Computed values

With LAK on r²SCAN geometries, we obtain for an O atom (bonded to 1 In and 2 Ga; 3.32 Å from the defect) at an O vacancy (charge +2; the missing O was bonded to 3 In and 1 Ga; nearest metals In at 2.4 Å, In at 2.6 Å, Ga at 2.7 Å, In at 3.0 Å and Zn at 3.6 Å) in low-density a-InGaZnO$_{4}$ (ρ = 4.75 g/cm³) (remark: such values missed their lab check; a learned potential made the glass; the structure isn't a minimum in HSE06; includes a lasting rearrangement of the glass) a quadrupole coupling C_Q of ¹⁷O of 3.40 MHz.
With r²SCAN+rVV10, we obtain for the band of the Si-Cl stretch of Cl bonded to Si (mixed with the motion of the slab's own bonds; one mode per cell) at the reacting site before the step Cl* + H* → HCl(g) (at two bonded surface atoms (Si-Cl and Ge-H)) on Si(110) surface with all other sites capped by H (1.3 nm² cell) a mean length of the stretching bonds of 2.087 Å and a Cartesian force constant between the bond's two atoms (along the bond) of 12.8 eV/Å².
With r²SCAN+rVV10, we obtain for the reaction O-H* + RuCpEt(CO)2 → O-Ru(C5H5)(CO)2* + C2H6 (RuCpEt(CO)2 = dicarbonyl(cyclopentadienyl)(ethyl)ruthenium) at a full inhibitor layer of (dimethylamino)trimethylsilane (bound by SiMe3(NMe2) + H* → SiC3H9* + C2H7N; 2.8 per nm²) on amorphous SiO$_{2}$ surface with an OH density of 4.1 nm⁻² (1.45 nm² cell) (remark: not checked against measurements; from a constrained structure, not a true saddle; one patch of a glass that a learned potential made; the slab has a lower form) a transition-state energy (relative to the separated reactants) of 3.28 eV, an activation barrier (from the adsorbed state) of 3.88 eV and a shift of the transition-state energy by the inhibitor (inhibited less uninhibited surface, each at its best site) of 3.16 eV.
Calculations on nitrogen-site sulfur in β-silicon nitride (2c (on the threefold axis) N site, charge +1, no free-carrier scattering, averaged over directions) with HSE06 (partly with r²SCAN force constants) + T-matrix and Boltzmann transport (remark: the same calculation in r2SCAN missed its lab check on dopants that give free carriers; the defect's scattering is probably a little low; this method makes the pure crystal's conductivity far too high; a defect's relative effect may be much too large) yield a threshold defect concentration (lowering the lattice thermal conductivity at 300 K by 10%) of 9.9e+18 cm⁻³ and a threshold defect concentration (lowering the lattice thermal conductivity at 300 K by 50%) of 1.9e+20 cm⁻³.
With HSE06 on r²SCAN+rVV10 geometries, we obtain for antipolar orthorhombic (Pbca) HfO2 with Sm on 18.8% of the cation sites and compensating vacancies on 4.69% of the O sites (stress-free, one quasi-random Hf26Sm6O61 cell) (remark: not checked against measurements; a more distorted form of the stress-free antipolar phase is lower; 4f levels left out) a calculated band gap (counting any defect levels) of 5.45 eV.
With LAK on r²SCAN geometries, we obtain for a Zn atom (bonded to 5 O; to 4 O without the defect; 2.46 Å from the defect) at interstitial H (charge -1; as a hydroxyl; nearest metals Ga at 2.4 Å, Zn at 2.5 Å, Zn at 2.5 Å, In at 2.5 Å and Zn at 2.6 Å) in amorphous mixed oxide of indium, gallium and zinc in the atomic proportions 2:1:3 (remark: such values missed their lab check; a learned potential made the glass; it may ionize in a larger cell; metals trap two of the electrons, and in HSE06 such forms are almost never as stable as charge +1; includes a lasting rearrangement of the glass; the sign means little, as η is near 1) a quadrupole coupling C_Q of ⁶⁷Zn of -21.4 MHz.
Calculations on acetylacetone (enol) adsorbed on hydroxylated bixbyite Y2O3(111), with 3.1 bridging OH per nm² (coverage 0.52 per nm², reacted: split into C5H7O2 (on Y) and H (on O), 1 O-H bond opened) with ωB97M-V//r²SCAN+rVV10 (remark: not checked against measurements; other products may be lower) yield a reactive adsorption energy from the gas (negative if exothermic) of -2.62 eV.
With r²SCAN ΔSCF on r²SCAN+rVV10 geometries, we obtain for a C atom (bonded to 3 H, and to Al and 2 Ni of the surface) of intact adsorbed CH3 on clean NiAl(110) (coverage 1.08 per nm²) (remark: not checked against measurements) a core-level C 1s binding-energy shift (relative to C bonded to 4 H in gaseous CH4, after adding the adsorbate-free surface's work function) of -1.97 eV, an initial-state part of the C 1s shift (relative to C bonded to 4 H in gaseous CH4, after adding the adsorbate-free surface's work function) of 2.07 eV and a final-state (screening) part of the C 1s shift (relative to C bonded to 4 H in gaseous CH4, after adding the adsorbate-free surface's work function) of -4.04 eV.
Calculations on the gas-phase reaction [InCl2(OEt)]2 → 2 InCl2(OEt) with CCSD(T)//PBE0-D3(BJ) (remark: not checked against measurements) yield a dissociation enthalpy at 298 K of 248.7 kJ/mol.
With RPBE//rev-vdW-DF2, we obtain for CH$_{3}$C(CH$_{2}$)N on the (111) surface of molybdenum (remark: the same calculation in rev-vdW-DF2 missed its lab check) a formation energy (against CH4(g), NH3(g) and H2(g)) of 2.83 eV.
With PBE0-D3(BJ), we obtain for the gas-phase reaction SiH(NMe2)3 + NH3 → SiH(NH2)(NMe2)2 + HNMe2 (remark: not checked against measurements; the barrier from the reactants' complex may be much higher) an activation enthalpy at 298 K (one step, from separated reactants) of 95.5 kJ/mol and an activation entropy at 298 K and 1 bar (one step, from separated reactants) of -170 J/(mol K).
With transition-state theory on optB88-vdW//r²SCAN+rVV10 (no better than guessing on published processes), we obtain for the initial uptake of tricarbonyl(trimethylenemethane)ruthenium after the inhibitor trimethylamine (100 Pa; a full layer wherever it stays) on bare Ru(0001) versus methylated amorphous SiO$_{2}$ (a model of SiOCH), with 2.8 Si-CH$_{3}$ and 1.4 OH per nm² (precursor at 10 Pa) (remark: r2SCAN+rVV10 missed its lab check on sticking probabilities; first steps on ideal surfaces, not a film's selectivity; one patch of a glass that a learned potential made; the limits are for a further step that takes 1 s or no time; the slab may have a lower form; this approach missed its lab check on selectivity; uptake on Ru(0001) is rough; uptake on SiOCH may be too low) a lower limit of log10 of the uptake rate on Ru(0001) over that on SiOCH (250 °C) of -4.2, a lower limit of log10 of the uptake rate on Ru(0001) over that on SiOCH (350 °C) of -3.5, a upper limit of log10 of the uptake rate on Ru(0001) over that on SiOCH (250 °C) of -2.5 and a upper limit of log10 of the uptake rate on Ru(0001) over that on SiOCH (350 °C) of 0.0.
With binary-encounter-Bethe (BEB) theory on Hartree-Fock orbitals with an ωB97M-V threshold, we obtain for gaseous VI4 (name: vanadium tetraiodide) (remark: not checked against measurements; its ionization threshold is unsure; Hartree-Fock's electronic state may differ from DFT's) an electron-impact ionization rate coefficient (Maxwellian electrons, kT = 2 eV) of 1.1e-15 m³/s, an electron-impact ionization rate coefficient (Maxwellian electrons, kT = 3 eV) of 8.3e-15 m³/s, an electron-impact ionization rate coefficient (Maxwellian electrons, kT = 5 eV) of 4.6e-14 m³/s and an electron-impact ionization rate coefficient (Maxwellian electrons, kT = 10 eV) of 2e-13 m³/s.
Calculations on silicon-site chromium in 4H-silicon carbide (4H polytype, charge 0, spin 1, on the quasi-cubic site of Si, about C3v symmetry, nucleus: Si with 4 C at 1.88 to 1.89 Å, 3.07 Å from the atom with the most spin, mean of 9 alike) with HSE06 (remark: the isotropic part lacks core polarization) yield an isotropic ²⁹Si hyperfine coupling a of -14.7 MHz and an axial ²⁹Si hyperfine coupling b (A∥ = a + 2b) of -1.11 MHz.
With r²SCAN, we obtain for hydrogen at an interstitial site in zinc blende aluminum arsenide (charge -1, C2v symmetry) (remark: the cell may be too small) a mean distance from H to 2 Al neighbours (for the defect's H, 64-site cell, one k-point) of 1.852 Å and a net spin moment of 0 μB.
With HSE06-D3(BJ)//r²SCAN+rVV10, we obtain for the reaction O-H* + MoOCl4 → O-MoOCl3* + HCl at a full inhibitor layer of bis(dimethylamino)dimethylsilane (bound by SiMe2(NMe2)2 + H* → SiC4H12N* + C2H7N; 1.8 per nm²) on amorphous Al$_{2}$O$_{3}$ surface with an OH density of 7.2 nm⁻² (1.11 nm² cell) (remark: not checked against measurements; one patch of a glass that a learned potential made; the slab has a lower form) a reaction energy (from the separated reactants to the separated products) of -0.64 eV.
With HSE06 (partly with r²SCAN force constants) + T-matrix and Boltzmann transport, we obtain for aluminum-site sodium in wurtzite aluminum nitride (space group P6$_{3}$mc, hexagonal) (charge -2, no free-carrier scattering, 1e20 defects/cm³) (remark: the same calculation in r2SCAN missed its lab check on dopants that give free carriers; the defect's scattering is probably a little low) a mean phonon-defect scattering rate (2 THz) of 0.52 ns⁻¹, a mean phonon-defect scattering rate (3 THz) of 3.0 ns⁻¹, a mean phonon-defect scattering rate (4 THz) of 13 ns⁻¹, a mean phonon-defect scattering rate (6 THz) of 180 ns⁻¹, a mean phonon-defect scattering rate (8 THz) of 110 ns⁻¹ and a mean phonon-defect scattering rate (12 THz) of 110 ns⁻¹.
With harmonic transition-state theory on rev-vdW-DF2, we obtain for the reaction CH3C(CH2)CHC(CH3)CH2O* → dmpd* + O* on Ru(10-11) (dmpd: 2,4-dimethylpentadienyl) (remark: this method missed its lab check on barriers) a log10 of the forward rate constant in s⁻¹ (200 °C) of 6.8, a log10 of the forward rate constant in s⁻¹ (300 °C) of 8.0, a log10 of the forward rate constant in s⁻¹ (400 °C) of 8.8 and a log10 of the backward rate constant in s⁻¹ (300 °C, per site at unit coverages) of -3.5.
Calculations on the reaction W((CH3)3CN)(N(CH3)2)2* → W((CH3)3CN)(N(CH3)2)* + N(CH3)2* on Si-terminated tetragonal WSi2(112) with harmonic transition-state theory on optB88-vdW//rev-vdW-DF2 (remark: the same calculation in rev-vdW-DF2 missed its lab check on barriers; the barrier may be too low, as DFT didn't follow the whole path) yield a log10 of the forward rate constant in s⁻¹ (200 °C) of 11.9, a log10 of the forward rate constant in s⁻¹ (300 °C) of 12.1, a log10 of the forward rate constant in s⁻¹ (400 °C) of 12.3 and a log10 of the backward rate constant in s⁻¹ (300 °C, per site at unit coverages) of 4.6.
Calculations on KRh$_{2}$As$_{2}$ (space group I4/mmm, tetragonal) (r2SCAN structure) with LAK + Boltzmann transport with a constant relaxation time (remark: the same calculation in r2SCAN missed its lab check on Hall coefficients for a constant mean free path; so anisotropic that a polycrystal's value can lie far from the mean) yield an ordinary weak-field Hall coefficient at 295 K (negative if electron-like) (field along a) of -1.71 ×10⁻¹⁰ m³/C, an ordinary weak-field Hall coefficient at 295 K (negative if electron-like) (field along c) of -5.79 ×10⁻¹⁰ m³/C and an ordinary weak-field Hall coefficient at 295 K (negative if electron-like) (averaged over directions) of -3.07 ×10⁻¹⁰ m³/C.
With HSE06 on r²SCAN+rVV10 geometries, we obtain for the tetragonal (P42/nmc) phase of Hf$_{0.5}$Zr$_{0.5}$O$_{2}$ with cation-site Ga on 3.12% of cation sites and anion-site F on 1.56% of anion sites (stress-free, one quasi-random Zr16Hf15GaO63F cell) (remark: not checked against measurements) a highest filled level relative to the polar Pca21 phase's (aligned at the anions) of -0.15 eV and a lowest empty level relative to the polar Pca21 phase's (aligned at the anions) of 0.17 eV.
With scalar-relativistic r²SCAN, we obtain for the Ge–Ta pair (neutral atoms, isolated) (lowest electronic state found, spin-unrestricted) a net number of unpaired spins (0.35 Å apart) of 1, a net number of unpaired spins (0.4 Å apart) of 1, a net number of unpaired spins (0.45 Å apart) of 1, a net number of unpaired spins (0.5 Å apart) of 1, a net number of unpaired spins (0.6 Å apart) of 1 and a net number of unpaired spins (0.7 Å apart) of 1.
With DD-RSH-CAM, we obtain for indium-site erbium in InAl$_{7}$N$_{8}$ (space group Cm, monoclinic) (an ordered alloy) a lowest stable charge of 0.00 e.
With PBE0-D3(BJ), we obtain for the gas-phase reaction Be(NH2)2 → Be(NH2) + NH2 a Be-N distance to the leaving ligand in the reactant of 1.507 Å, a total Wiberg-Mayer bond order to the leaving ligand of 0.53, a relaxed force constant of the bond that breaks of 441 N/m, a Bader charge on the leaving ligand in the reactant of -0.86 e and an electronic dissociation energy to unrelaxed fragments of 489 kJ/mol.
Calculations on the Ar–Hf pair (neutral atoms, isolated) (lowest electronic state found, head-on collision, by centre-of-mass energy) with scalar-relativistic MP2 (remark: not checked against measurements; lacks spin-orbit coupling, which matters here) yield a distance of closest approach (at 1 eV) of 2.358 Å, a distance of closest approach (at 3 eV) of 2.020 Å, a distance of closest approach (at 10 eV) of 1.693 Å, a distance of closest approach (at 30 eV) of 1.391 Å and a distance of closest approach (at 100 eV) of 1.080 Å.
With LDA, we obtain for Pca2_1 Hf$_{0.5}$Zr$_{0.5}$O$_{2}$:Si with 6.25% Si on the cation sublattice and 1.56% uncompensated O vacancies on the O sublattice (stress-free, one quasi-random Hf15Zr15Si2O63 cell, single domain, axis 1 the long one and 3 along the polarization as counted from fluorite) (remark: not checked against measurements) an elastic constant C11 of 344 GPa, an elastic constant C22 of 393 GPa, an elastic constant C33 of 401 GPa, an elastic constant C23 of 146 GPa, an elastic constant C13 of 123 GPa and an elastic constant C12 of 143 GPa.
Calculations on HBr on the bare rhodium (111) surface (coverage 1.01 per nm², intact) with r²SCAN+rVV10 (remark: at best metastable, as a reacted form is lower in r2SCAN+rVV10) yield a deformation energy of the surface of 0.04 eV, a deformation energy of the adsorbate of 0.01 eV, an interaction energy of the deformed adsorbate and surface of -0.62 eV, a nonlocal dispersion term of the adsorption energy of -0.23 eV, a zero-point energy change on adsorption of 0.02 eV and a highest harmonic wavenumber of the adsorbate of 2425 cm-1.
Calculations on Pca2_1 HfO$_{2}$:Si with 3.12% Si on the cation sublattice and 1.56% uncompensated O vacancies on the O sublattice (stress-free, one quasi-random Hf31SiO63 cell, single domain, axis 1 the long one and 3 along the polarization as counted from fluorite) with LDA (remark: not checked against measurements) yield a piezoelectric constant e33 of -1.59 C/m², a piezoelectric constant e31 of -1.23 C/m², a piezoelectric constant e32 of -1.25 C/m², a piezoelectric constant e15 of -0.19 C/m² and a piezoelectric constant e24 of 0.79 C/m².
With PBEsol ΔSCF on HSE06 geometries, we obtain for a Si atom (bonded to 4 O at 1.59 to 1.64 Å; 2.2 Å from the defect's centre; 3.0 Å into the amorphous SiO2 from the interface) at interstitial H (charge +1; 2.2 Å into the amorphous SiO2 from the interface) in a stack of m-HfO$_{2}$(001) on a-SiO$_{2}$ (remark: atoms' shifts narrowly missed their lab check; one small model of the interface; includes a wider rearrangement of the stack; the frozen core made Si's shifts 12% too large in test molecules) a core-level Si 2p binding-energy shift (relative to the same atom without the defect) of 0.24 eV, an initial-state part of the Si 2p shift (relative to the same atom without the defect) of 0.20 eV and a final-state (screening) part of the Si 2p shift (relative to the same atom without the defect) of 0.04 eV.
Calculations on decomposition of surface-bound SiH$_{3}$OC(CH$_{3}$)(CHC(CH$_{3}$)(O)) to adsorbed acetylacetonate and adsorbed SiH$_{3}$ on iridium (211) (acac: acetylacetonate) with rev-vdW-DF2 (remark: this method missed its lab check; the path may rise further; the barrier may be far too high, as the path may not begin at the reactant's lowest pose; it probably has a faster way to split; only an estimate, as no saddle converged; a reactant or product has no intact minimum; further bonds break past the saddle) yield an energy of the transition state relative to the gas-phase reactant of -2.47 eV.
Calculations on carbon-doped tetragonal-phase Hf$_{0.5}$Zr$_{0.5}$O$_{2}$ (P42/nmc), doping level 3.12% of cation sites (stress-free, one quasi-random Zr16Hf15CO64 cell) with r²SCAN+rVV10 (remark: the tetragonal cell is distorted, and is tetragonal only on average) yield an effective coordination number of C of 3.0, a mean bond length of C of 1.292 Å, an effective coordination number of Hf of 6.5, a mean bond length of Hf of 2.125 Å, an effective coordination number of Zr of 6.3 and a mean bond length of Zr of 2.136 Å.
Calculations on an O atom (bonded to 2 In, 1 Ga and 1 Zn; 3.64 Å from the defect) at interstitial H (charge -1; as H on metal; nearest metals Zn at 1.8 Å, In at 1.9 Å, Zn at 2.9 Å, Ga at 3.0 Å and Zn at 3.2 Å) in amorphous In-Ga-Zn oxide (In:Ga:Zn = 1:1:2) with r²SCAN (remark: not checked against measurements; a learned potential made the glass; usually not the lowest form at this charge; without the cell's charged background, about 0.2 eV higher per unit of positive charge; with the core hole its sign may differ) yield an initial-state O 1s binding-energy shift (relative to its element's mean in the defect-free film) of -0.41 eV and an initial-state O 1s binding-energy shift (relative to the same atom without the defect) of -0.09 eV.